Calculated properties

1. manganese gallium silicide (Mn2GaSi) (I4mm, No. 107): r2SCAN rigidity modulus 89 GPa, tensile modulus 214 GPa
2. barium chromium arsenide (BaCr2As2) (I4/mmm, No. 139), (001)-oriented surface: PBEsol surface energy 0.74 J/m²